{"compound": "Zr4ZnGa", "space_group": "I422", "system": "Sn substituting for Ga, 1 in 4", "method": "rev-vdW-DF2", "electronic density of states near the Fermi level (within about 0.4 eV) [states/eV per atom]": 1.194}
{"compound": "tetragonal Nb5AlSn2", "space_group": "No. 140", "method": "r²SCAN+SOC", "electronic density of states near the Fermi level (within about 0.4 eV) [states/eV per atom]": 0.591}
{"compound": "tetragonal PtPdCu6", "space_group": "No. 123", "system": "Mn at the Pd position, 1 in 4", "method": "DFT (r2SCAN)", "electronic density of states near the Fermi level (within about 0.4 eV) [states/eV per atom]": 0.339, "near-E_F spin polarization [%]": -7.58, "M_tot per cell [μB]": 4.723, "largest local spin magnetic moment μ_spin [μB]": 4.123}
{"compound": "monoclinic LaMoO4(010)", "space_group": "No. 15", "system": "11.4 Å film", "method": "DFT (PBEsol)", "E_vac − E_F [eV]": 3.42}